- Re (P6_3/mmc, #194), carbon interstitial migration, highest-energy transition state of (001) in-plane migration, C neighboring 4 Re: r²SCAN shortest C-Re interatomic distance 1.87 Å, distance from C to the nearest ideal Re lattice site 1.39 Å, C jump distance 1.36 Å